Task: estimate the DFT-r2SCAN result for interstitial H at the Σ3 (111)[1-10] symmetric tilt grain boundary in diamond-cubic Si (most stable interstitial site, charge -1, one solute atom per 1.16 nm²) (remark: not checked against measurements; no finite-size charge correction).
Answer: impurity segregation energy, bulk Si interstitial site as zero (negative = exothermic segregation) -0.19 eV